Computed values

PBEsol gives Mo4V3 [I4/mmm] (-1.5% equibiaxial strain in (110)) a calculated electronic band gap of 0.00 eV.